hexagonal Ti₄AlGeC₂ (P6̄m2), neutral Al-site vacancy, under -1.2% of biaxial strain in the (0001) plane (on the ordered crystal's own axes), 32-atom cell, from the pure elements / GGA-PBE / formation energy: 3.0 eV
orthorhombic Ta₂O₅ (Cmmm), neutral Ta-site vacancy, 28-atom cell, Ta-rich / DFT-LDA (remark: doubtful: it includes the strain energy of another functional's geometry) / formation energy: 14.3 eV
orthorhombic NbWMo₂S₈ (Pmm2), neutral Nb-on-Mo antisite (site 1 of 2), 24-atom cell, from the pure elements / r²SCAN+rVV10 (remark: doubtful: it includes the strain energy of another functional's geometry) / formation energy: -0.4 eV
tetragonal WMoGeSi₃ (P4mm), neutral Si-on-Ge antisite, 24-atom cell, from the pure elements / PW91 (remark: doubtful: it includes the strain energy of another functional's geometry) / formation energy: -0.7 eV
rhombohedral ordered NaCl₀.₅Br₀.₅ (R3̄m), neutral Cl-site vacancy, 28-atom cell, from the pure elements / GGA-PBE / formation energy: 4.4 eV
B2 CoFe (Pm3̄m), neutral Co-on-Fe antisite, 32-atom cell, Fe-rich / GGA-PBEsol (remark: doubtful: it includes the strain energy of another functional's geometry) / formation energy: 0.4 eV
rhombohedral Al₂NP (R3m), neutral Li interstitial, under +0.75% of biaxial strain in the (0001) plane (on the ordered crystal's own axes), 28-atom cell, from the pure elements / GGA-PBE / formation energy: -0.1 eV
trigonal ordered Si₀.₅Ge₀.₂₅Sn₀.₂₅ (P3m1), neutral Si-on-Ge antisite, 36-atom cell, from the pure elements / GGA-PBEsol / formation energy: 0.0 eV
trigonal Ge₂InSbTe₅ (P3m1), neutral O interstitial, 36-atom cell, from the pure elements / r²SCAN (remark: doubtful: it includes the strain energy of another functional's geometry) / formation energy: -1.2 eV
orthorhombic K₂GeAs₂ (Ibam), neutral K-site vacancy, 30-atom cell, from the pure elements / PET-OMat-S (machine-learned potential) / formation energy: 1.5 eV
ordered W₀.₅Mo₀.₅S₂, neutral Mo-site vacancy in a sheet, 36-atom cell, from the pure elements / GGA-PBE / formation energy: 6.8 eV
monoclinic ordered GaP₀.₅As₀.₅ (Pm), neutral P-site vacancy (site 2 of 3), 24-atom cell, from the pure elements / r²SCAN+D3(BJ)-ATM / formation energy: 3.6 eV